At the DFT (r2SCAN) level, the (20-25) surface of CaNd3Sc4Te8 in R3m shows a surface energy per unit area of 0.52 J m⁻².
According to r²SCAN+rVV10, trigonal KPrSnTe3 (01-13) in #156 has a surface energy per unit area of 0.40 J m⁻².